We ran MACE-MPA-0 (machine-learned potential) on Nb6ON5 [I4/mmm] (remark: doubtful: the cell and its end members may not have kept one structure) and found that its formation energy referenced to the Pm-3m phases of NbO and NbN is 8.680 meV per atom.